| Formula | System | Functional | Remark | Result |
|---|---|---|---|---|
| Si(100)-(2×1), with one Cl on each dimer atom | etch step (*Si)2(*SiCl)SiCl + ClF(g) → (*Si)2SiClF + *SiCl2 (ClF breaking the Si-Si dimer bond), 1.18 nm² cell | RPBE//r2SCAN+rVV10 | not checked against measurements | adsorption energy E_ads before reaction (negative = exothermic) 0.11 eV; reaction energy from separated reactants to product at the most favorable site found -2.51 eV |
| α-cristobalite SiO2(101) with 4.9 single silanols per nm² | reaction O-SiH2(OH)* + H2O → O-SiH(OH)2* + H2 (co-reactant's ligand exchange; following O-H* + SiH2(NEt2)2 → O-SiH2(NEt2)* + HNEt2 and then O-SiH2(NEt2)* + H2O → O-SiH2(OH)* + HNEt2; the grafted Si is bonded to one O of the surface), 1.63 nm² cell | rev-vdW-DF2//r2SCAN+rVV10 | not checked against measurements | adsorption energy E_ads of the reactant (negative = exothermic) -0.72 eV; reaction energy with reactants and products at infinite separation -1.18 eV; ΔE (separated reactants → adsorbed products, before desorption) -1.23 eV; volatile by-product desorption energy 0.05 eV |
| a-Si3N4 with 4.3 NH2/nm² and 4.3 NH/nm² | etch step (*N)2(*NH)Si(OH) + H2O(g) → (*N)2Si(OH)2···*NH2 (H2O adding across the Si-N back bond (to *NH)), Si site, starting neighbours O 1.64 Å, N 1.71 Å, N 1.79 Å, N 1.86 Å, 1.16 nm² surface cell | r2SCAN+rVV10 | not checked against measurements; one patch of a glass that a learned potential made; one site of one small amorphous model; the surface is metastable, as it has a lower form | adsorption energy E_ads before reaction (negative = exothermic) -0.74 eV |
| clean (0001) face of AlN in the (2×2) aluminum-adatom phase | reaction AsH3(g) → AsH2* + H* (dissociative adsorption; AsH2 goes to the Al rest atom and H to the Al adatom) at an adatom and the nearest rest atom (bare Al and bare Al), cell area 1.00 nm² | HSE06-D3(BJ)//r2SCAN+rVV10 | not checked against measurements | adsorption energy E_ads of the reactant (negative = exothermic) -1.46 eV; reaction energy from the separated reactants to the product, at the best site found -2.12 eV |
| (01-12) InF3 surface | ligand transfer F* + AlCl(CH3)2 → Cl* + AlF(CH3)2, which hands Cl to a top In atom (originally bonded to 6 F; already with 2 Cl in place of as many F), 1.17 nm² supercell | r2SCAN+rVV10 | not checked against measurements | E_ads before reaction (negative = bound) -2.38 eV |
| clean GaN(11-20) surface | reaction Zn(C2H5)2(g) → ZnC2H5* + C2H5* (dissociative adsorption; ZnC2H5 goes to the N atom and C2H5 to the Ga atom) at two bonded surface atoms (bare Ga and bare N), cell area 1.14 nm² | RPBE//r2SCAN+rVV10 | not checked against measurements | adsorption energy E_ads of the reactant (negative = exothermic) 0.17 eV; energy change on forming the product from the separated reactants -0.72 eV |
| otherwise H-covered Ge(001)-2×1 | reaction Sb(CH3)3(g) → Sb(CH3)2* + CH3* (dissociative adsorption) at the two atoms of one dimer (bare Ge and bare Ge), 2.56 nm² cell | RPBE//r2SCAN+rVV10 | not checked against measurements | E_ads before reaction (negative = bound) -0.42 eV; reaction energy at the most stable site found, from separated reactants to product -1.09 eV |
| OH-covered wurtzite ZnO(0001) with 5.6 bridging OH groups per nm² | reaction O-H* + In(NMe2)3 → O-In(NMe2)2* + HNMe2 (first ligand exchange), 1.08 nm² supercell | RPBE//r2SCAN+rVV10 | not checked against measurements; a more strongly bound state lies off this path; the polar slab has an unscreened field | E_ads before reaction (negative = bound) -0.39 eV |
| bare Cu2O(111) | etch step COF2(g) → COF (on 1 Cu and 1 O) + F (on 2 Cu), with the surface's Cu-Cu formed, and Cu-Cu, Cu-Cu, Cu-O and Cu-O parted (COF2 breaking its C-F bond), 1.24 nm² cell | r2SCAN+rVV10 | not checked against measurements; the adsorbed state is a chemically bound adduct; the path starts from an adduct; the reference surface relaxed to a lower form; the surface is metastable, as it has a lower form | E_ads before reaction (negative = bound) -0.86 eV |
| diamond(110):H | reaction H(g) + H* → H2(g) (abstraction by a radical) at a surface C atom, 1.07 nm² supercell | HSE06-D3(BJ)//r2SCAN+rVV10 | not checked against measurements | E_ads before reaction (negative = bound) 0.01 eV; energy of the separated products relative to the separated reactants -0.26 eV; reaction energy ΔE, separated reactants → adsorbed products (before desorption) -0.35 eV; energy of desorption of the gaseous product 0.09 eV |
| hydroxylated α-Al2O3(0001) slab carrying 15.3 bridging OH groups per square nanometre | reaction O-H* + TiI4 → O-TiI3* + HI (first ligand exchange), cell area 1.37 nm² | r2SCAN+rVV10 | not checked against measurements | adsorption energy E_ads of the reactant (negative = exothermic) -1.62 eV; reaction energy with reactants and products at infinite separation -0.81 eV; net energy change from isolated reactants to isolated products at the most favorable site examined -1.47 eV; ΔE (separated reactants → adsorbed products, before desorption) -1.29 eV; volatile by-product desorption energy 0.47 eV |
| amorphous HfO2 with 6.7 F per nm² | etch step *HfF4 + HF(g) → *HfF4-F + H (on 1 O), where F is shared with Hf (HF splitting its H-F bond), at a site where one Hf atom starts bonded to O at 1.96, O at 2.03, O at 2.03, F at 2.16, F at 2.18, F at 2.25, F at 2.43 Å, 1.19 nm² cell | RPBE//r2SCAN+rVV10 | not checked against measurements; one patch of a glass that a learned potential made; one site of one small amorphous model; the surface is metastable, as it has a lower form | E_ads before reaction (negative = bound) -0.64 eV |
| (2×1) phase of H-covered Ge(001) | reaction Si3H8(g) + H* → SiH3* + Si2H6(g) (exchange with a surface group; the two bonds swap partners) at a surface Sn atom next to Ge, 2.56 nm² supercell | rev-vdW-DF2//r2SCAN+rVV10 | not checked against measurements | E_ads before reaction (negative = bound) -0.40 eV; energy of the separated products relative to the separated reactants -0.43 eV; reaction energy ΔE, separated reactants → adsorbed products (before desorption) -0.70 eV; energy of desorption of the gaseous product 0.27 eV |
| Si0.5Ge0.5(100)-2×1 with one H saturating the dangling bond of each dimer atom | etch step (*GeH)(*Si)2Si(OH) + H2O(g) → (*GeH)(*Si)Si(OH)2 + *SiH (H2O breaking the Si-Si back bond), silicon atom with starting bonds of 1.66 Å to oxygen, 2.35 and 2.36 Å to silicon and 2.47 Å to germanium, losing the 2.36 Å bond, 1.22 nm² simulation cell | rev-vdW-DF2//r2SCAN+rVV10 | not checked against measurements; one random arrangement of the alloy | adsorption energy E_ads before reaction (negative = exothermic) -0.47 eV; energy of reaction (infinitely separated reactants to product) -0.39 eV |
| bare Au(111) surface | reaction NH3 → NH2* + H* (dissociative adsorption), 1.16 nm² supercell | RPBE//r2SCAN+rVV10 | not checked against measurements | E_ads before reaction (negative = bound) -0.08 eV; E_rxn (product vs. separated reactants) 1.89 eV; reaction energy at the most stable site found, from separated reactants to product 1.68 eV |
| LiF(100) | ligand transfer F* + SiF2Cl2 → Cl* + SiF3Cl, which hands Cl to a top Li atom (originally bonded to 5 F), 1.18 nm² cell | HSE06-D3(BJ)//r2SCAN+rVV10 | not checked against measurements | E_ads before reaction (negative = bound) -0.55 eV; ΔE (separated reactants → separated products) -0.38 eV; reaction energy before product desorption, relative to the separated reactants -0.76 eV; ΔE_des of the gaseous product 0.38 eV |